Simulation summary

With LAK on r²SCAN geometries, we obtain for an O atom (neighbours Ga at 1.86 Å (which has 3 O), Ga at 1.91 Å (4 O), Zn at 1.98 Å (4 O); 2.84 Å from the defect) at an O vacancy holding one H (charge -1; as H on metal; the missing O was bonded to 1 Ga and 3 Zn; nearest metals Ga at 1.8 Å, Zn at 2.6 Å, Zn at 2.6 Å, Zn at 2.7 Å and Ga at 2.8 Å) in amorphous Ga-Zn-O with Ga:Zn = 1:1 (remark: such values missed their lab check; a learned potential made the glass; metals trap two of the electrons; includes a lasting rearrangement of the glass) a ¹⁷O C_Q of 5.36 MHz and a quadrupolar asymmetry parameter ηQ of 0.50. With RPBE//rev-vdW-DF2, we obtain for CH3CH2OH(ad) → CH3CHOH(ad) + H(ad) on EtCp/Ir(111) (EtCp precoverage 1.9 × 10¹⁴ cm⁻²) (periodic surface cell of 1.61 square nanometres) (remark: it binds differently on the clean surface; the clean surface's cell may differ in width) a change in apparent activation energy relative to the clean surface, both measured from the gas phase of -0.02 eV. Calculations on CH4 adsorbed on β-Si3N4(10-10) with 4.5 NH2 and 4.5 NH per nm² (coverage 0.76 per nm², intact) with r²SCAN+rVV10 yield a sum of the net atomic Bader charges over the adsorbate of -0.01 e and a vacuum level shift upon adsorption of -0.01 eV. Calculations on La on Hf's site next to La on Hf's site in HfSiO4 (space group I41/amd) (charge -1, spin 1/2, about C2h symmetry, nucleus: O with 1 Si at 1.62 Å and 2 Hf at 2.06 to 2.33 Å, 6.27 Å from the atom with the most spin, mean of 2 alike) with PBEsol on HSE06 geometries yield a ¹⁷O Fermi contact term of -2.60 MHz, an anisotropic ¹⁷O hyperfine coupling constant b (A∥ = a + 2b) of -4.61 MHz, a ¹⁷O quadrupole coupling constant of -2.46 MHz and a Voronoi spin population of the atom of 0.029 electrons. Calculations on the etch step *RuF + *F → RuF2(g) (the Ru is an adatom, and takes F from the terrace) on (110) RuAl with 1.0 F nm⁻² on its terrace (in-plane supercell area: 1.00 nm2) with rev-vdW-DF2//r²SCAN+rVV10 (remark: not checked against measurements; its electronic state is in doubt; r2SCAN+rVV10's magnetism here may be an artefact; the open-shell product is less sure) yield a ΔE_rxn (to separated products) of 4.80 eV and a desorption energy of the gaseous product from its lowest adsorbed form found of 4.78 eV. With RPBE on rescaled rev-vdW-DF2 geometries, we obtain for diffusion of subsurface N toward the Ru(10-11) surface (1.5 nitrogen atoms per square nanometer, reaching the best surface site from the best buried site no deeper than 2.15 Å) (remark: the same calculation in rev-vdW-DF2 missed its lab check) an overall activation energy (no ZPE) of 0.16 eV. Calculations on argon hopping between interstitial positions in CoAl (space group Pm-3m) with PBEsol + harmonic transition-state theory on rescaled r²SCAN geometries and vibrations (remark: not checked against measurements; run without spin, though r2SCAN would give the crystal moments; the small cell strains the interstitial, raising its energy; the small cell strains the saddle, raising its energy; most of the impurity would be trapped at vacancies, so a measured diffusivity would be lower) yield a base-10 logarithm of the diffusivity D (m²/s) at 100 °C of -10.5, a base-10 logarithm of the diffusivity D (m²/s) at 400 °C of -8.9, a base-10 logarithm of the diffusivity D (m²/s) at 800 °C of -8.3, an Arrhenius activation energy Ea of diffusion at 400 °C of 0.25 eV and a base-10 logarithm of the Arrhenius prefactor for diffusion in m²/s at 400 °C of -7.1. Calculations on gaseous NiH(NO) with ωB97X-D3(BJ) (remark: spin-contaminated) yield a dipole moment μ of 1.98 D. With HISS, we obtain for one Si atom replacing C in the vicinity of the SiO2/4H-SiC(1-100) interface (0.2 Å into the amorphous SiO2 from interface 2, at a site bonded to 1 O + 3 Si, Fermi level at the VBM of 4H-SiC, against Si and graphite) (remark: one site in one model; not checked against measurements) a defect formation energy in charge state +2 of -0.96 eV, a defect formation energy in charge state 0 of 0.12 eV, a defect formation energy in charge state -1 of 4.19 eV and a defect formation energy in charge state -2 of 8.71 eV. With transition-state theory on RPBE with r²SCAN+rVV10's prefactor, we obtain for a single Cu adatom on the Ag(100) surface (remark: the same calculation in r2SCAN+rVV10 missed its lab check on barriers) an adatom hop rate per path along the easy diffusion direction at 25 °C of 860 s⁻¹, an adatom hop rate per path along the easy diffusion direction at 100 °C of 75000 s⁻¹, an adatom hop rate per path along the easy diffusion direction at 250 °C of 1.2e+07 s⁻¹ and an adatom hop rate per path along the easy diffusion direction at 400 °C of 2e+08 s⁻¹. With r²SCAN ΔSCF on r²SCAN+rVV10 geometries, we obtain for a surface O atom (bonded to H and Zn, and to Si of the adsorbate; donating an H bond to O; 0.6 Å above the adsorbate-free surface's top heavy atom) beside intact adsorbed Si2H6 on hydroxylated (0001) slab of wurtzite ZnO (bridging OH: 5.6 nm⁻²) (0.92 nm⁻² coverage) (remark: its lab check passed, but had no case like this; the slab has an unscreened polarization field; at best metastable, as a reacted form is lower; a bond of the surface opens) a final-state contribution to the O 1s core-level shift relative to the substrate peak of 0.92 eV. With r2SCAN, we obtain for Nb at the Σ3 (112)[1-10] symmetric tilt grain boundary in fcc Cu (one solute atom per 0.63 nm²) (remark: not checked against measurements) a surface segregation energy from a substitutional site in bulk Cu, solute at its most stable site on either fracture surface (negative if bound) of -0.14 eV. With r2SCAN, we obtain for N on O's site near the interface of amorphous HfO2 on amorphous InGa3Zn2O8 (5.5 Å into the amorphous HfO2 from interface 1, at a site bonded to 4 Hf, Fermi level at the VBM of amorphous InGa3Zn2O8, against N2 molecules and O2 molecules) (remark: one site in one model; includes a wider rearrangement of the stack; not checked against measurements) a defect formation energy in charge state +3 of 0.33 eV, a defect formation energy in charge state +2 of 1.59 eV and a defect formation energy in charge state +1 of 3.67 eV. With ωB97X-D3(BJ), we obtain for gaseous Si(OMe)3(acac)⁺ (doublet, cation of: (acetylacetonato)trimethoxysilane) a ZPE of 6.605 eV. With r²SCAN+rVV10, we obtain for layered hexagonal GaN alloyed with Zn and W (25% and 8.33% of the cation sublattice, respectively), flat layers imposed (zero stress, one Ga32Zn12W4N48 special quasirandom structure (SQS)) an effective coordination number (ECN) of Ga of 3.5, a mean bond length around Ga of 1.942 Å, an effective coordination number (ECN) of W of 4.0, a mean bond length around W of 1.917 Å, an effective coordination number (ECN) of Zn of 3.6 and a mean bond length around Zn of 2.020 Å. With DD-RSH-CAM, we obtain for a cobalt interstitial (Co_i) in ordered Mg0.5Zn0.5Se (space group P-4m2) (chemically ordered alloy) (remark: a lower state may be missing; a further charge may be stable; this method missed its lab check) a max. stable charge state q of 2 e and a lowest stable charge state of 0.00 e.